Computed values

Formula & Space group & Theory & Result & expt. \\
\hline
MnZn$_2$PI$_3$ & Pmmn, orthorhombic & DFT-r2SCAN & mass density 4.65 g/cm^3; energy above the convex hull of competing phases 20 meV per atom; E$_{coh}$ 2.51 eV/atom & - \\
Na$_3$TeO$_3$F$_3$ & R3, rhombohedral & r²SCAN+rVV10 & mass density 3.84 g/cm^3; energy above the convex hull of competing phases 51 meV per atom; E$_{coh}$ 3.85 eV/atom & - \\
Li$_2$Te (dilithium telluride) & Pnma, orthorhombic & DFT-r2SCAN & mass density 3.64 g/cm^3; E$_{coh}$ 2.95 eV/atom & Li2Te (Fm-3m): cohesive energy = 2.97 eV per atom (heats of formation); Li2Te (fluorite, Fm-3m): density = 3.39 g/cm³ (X-ray) \\
SnMn$_2$Li$_3$As & P4/nmm, tetragonal & DFT-r2SCAN & mass density 4.33 g/cm^3; energy above the convex hull of competing phases 23 meV per atom; E$_{coh}$ 2.95 eV/atom & - \\
Fe$_2$NiF$_6$ & C2/m, monoclinic & r²SCAN+U & mass density 4.24 g/cm^3; energy above the convex hull of competing phases 48 meV per atom & - \\
NaHI$_2$ & R$\bar{3}$m, rhombohedral & DFT-PBE & mass density 3.08 g/cm^3; energy above the convex hull of competing phases 29 meV per atom; E$_{coh}$ 2.11 eV/atom & - \\
Pt$_2$LaGe & P6$_3$/mmc, hexagonal & r²SCAN+rVV10 & mass density 12.12 g/cm^3; energy above the convex hull of competing phases 140 meV per atom; E$_{coh}$ 6.08 eV/atom; electronic density of states at the Fermi level N(E$_F$) 0.45 per eV per atom & - \\
K2S2O6 & P63mc & DFT-PBE & mass density 2.17 g/cm^3; energy above the convex hull of competing phases 27 meV per atom; E$_{coh}$ 4.29 eV/atom & K2S2O6 (trigonal, P321): density = 2.276 g/cm³ \\
NiCo$_3$ & Pnma, orthorhombic & DFT-r2SCAN & mass density 9.19 g/cm^3; energy above the convex hull of competing phases 40 meV per atom; E$_{coh}$ 4.69 eV/atom; electronic density of states at the Fermi level N(E$_F$) 0.99 per eV per atom & - \\
Pt$_2$LaSi$_2$ & P4/nmm, tetragonal & DFT-PBEsol & mass density 10.86 g/cm^3; electronic density of states at the Fermi level N(E$_F$) 0.55 per eV per atom & - \\
spinel mercury thioindate & - & r²SCAN+rVV10 & mass density 5.74 g/cm^3; energy above the convex hull of competing phases -32 meV per atom; E$_{coh}$ 3.27 eV/atom & density = 5.79 g/cm³ (spinel, directly measured density) \\
NaScF$_4$ (sodium tetrafluoroscandate) & I4$_1$/amd, tetragonal & DFT-r2SCAN & mass density 3.50 g/cm^3; E$_{coh}$ 5.25 eV/atom & - \\
TaLaBa$_2$O$_6$ & C2/m, monoclinic & DFT-r2SCAN & mass density 7.08 g/cm^3; energy above the convex hull of competing phases -31 meV per atom; E$_{coh}$ 6.68 eV/atom & - \\
RuYO$_4$ & P2/c, monoclinic & DFT-r2SCAN & mass density 5.84 g/cm^3; E$_{coh}$ 5.91 eV/atom & - \\
HfLiCsO$_3$ & Cmcm, orthorhombic & r²SCAN+rVV10 & mass density 6.57 g/cm^3; energy above the convex hull of competing phases 105 meV per atom; E$_{coh}$ 5.74 eV/atom & - \\
spinel cobalt ferrite & Fd$\bar{3}$m, cubic & r²SCAN+rVV10 & mass density 5.33 g/cm^3; E$_{coh}$ 5.30 eV/atom; electronic density of states at the Fermi level N(E$_F$) 0.29 per eV per atom & density = 5.29 g/cm³ (spinel, X-ray density) \\
PaBeGe & P63/mmc & DFT-r2SCAN & mass density 9.69 g/cm^3; energy above the convex hull of competing phases -75 meV per atom; E$_{coh}$ 5.15 eV/atom; electronic density of states at the Fermi level N(E$_F$) 0.73 per eV per atom & - \\
dolomite-type LuCrB$_2$O$_6$ & - & DFT-PBE & mass density 5.63 g/cm^3; energy above the convex hull of competing phases 8 meV per atom; E$_{coh}$ 6.56 eV/atom & - \\
CuAgNaF$_6$ & C2/c, monoclinic & DFT-r2SCAN & mass density 4.50 g/cm^3; energy above the convex hull of competing phases 22 meV per atom; E$_{coh}$ 3.32 eV/atom & - \\
NeHg2Cl4 & I-4 & r²SCAN+rVV10 & mass density 5.04 g/cm^3; energy above the convex hull of competing phases 92 meV per atom; E$_{coh}$ 1.60 eV/atom & - \\
Ni4SiB & P-6 & DFT-PBEsol & mass density 7.84 g/cm^3; electronic density of states at the Fermi level N(E$_F$) 0.51 per eV per atom & - \\
MgO$_2$H$_2$ & I4$_1$/amd, tetragonal & vdW-DF-cx & mass density 2.97 g/cm^3 & MgO2H2 (brucite, P-3m1): density = 2.39 g/cm³ (given as specific gravity) \\
AuCuGd$_2$Ge$_2$ & Pmn2$_1$, orthorhombic & DFT-r2SCAN & mass density 9.70 g/cm^3; energy above the convex hull of competing phases 6 meV per atom; E$_{coh}$ 4.65 eV/atom; electronic density of states at the Fermi level N(E$_F$) 0.20 per eV per atom & - \\
BePt$_2$NaAs & I4/mmm, tetragonal & r²SCAN+rVV10 & mass density 10.41 g/cm^3; E$_{coh}$ 4.64 eV/atom; electronic density of states at the Fermi level N(E$_F$) 0.40 per eV per atom & - \\
Ti$_2$SrO$_2$ & R$\bar{3}$m, rhombohedral & DFT-r2SCAN & mass density 5.31 g/cm^3; energy above the convex hull of competing phases 226 meV per atom; E$_{coh}$ 5.53 eV/atom; electronic density of states at the Fermi level N(E$_F$) 0.25 per eV per atom & - \\
In$_5$Ni$_3$Rb$_2$Cs$_2$ & P$\bar{3}$m1, trigonal & DFT-r2SCAN & mass density 3.66 g/cm^3; energy above the convex hull of competing phases 15 meV per atom; E$_{coh}$ 2.59 eV/atom; electronic density of states at the Fermi level N(E$_F$) 0.46 per eV per atom & - \\
FeIn$_2$O$_5$H & P3m1, trigonal & DFT-r2SCAN & mass density 5.95 g/cm^3; energy above the convex hull of competing phases 31 meV per atom; E$_{coh}$ 4.54 eV/atom & - \\
RuFeBa$_2$O$_6$ & C2/m, monoclinic & PBE+U & mass density 6.28 g/cm^3 & - \\
P$_2$Br$_3$Cl$_4$ & R3, rhombohedral & r²SCAN+D4 & mass density 2.62 g/cm^3; energy above the convex hull of competing phases 57 meV per atom & - \\
Nb$_3$ScO$_6$ & P6$_3$22, hexagonal & DFT-r2SCAN & mass density 5.87 g/cm^3; energy above the convex hull of competing phases -43 meV per atom; E$_{coh}$ 6.98 eV/atom & - \\
LiHoO2 & R-3m & DFT-r2SCAN & mass density 7.05 g/cm^3; energy above the convex hull of competing phases 96 meV per atom & - \\
ordered Mg$_{0.4}$Zn$_{0.6}$S & C2, monoclinic & DFT-r2SCAN & mass density 3.24 g/cm^3; energy above the convex hull of competing phases 23 meV per atom; E$_{coh}$ 3.50 eV/atom & - \\